Computed values

1. BiHgCsBr3Cl3 (P1): r2SCAN meta-GGA formation energy -1.23 eV/atom
2. Al4PAs2Sb (I-42m): DFT (PBEsol) bulk modulus 70 GPa
3. Hg2CdMgS4 (Pm): r2SCAN meta-GGA lowest optical phonon at the zone centre (negative if imaginary) 23.03 cm⁻¹
4. InGaBaS4 (P4/nbm): DFT (PBEsol) lowest optical phonon at the zone centre (negative if imaginary) 41.26 cm⁻¹, mean electronic relative permittivity 5.552, long-wavelength refractive index (mean over directions) 2.356, birefringence (extraordinary less ordinary index) 0.273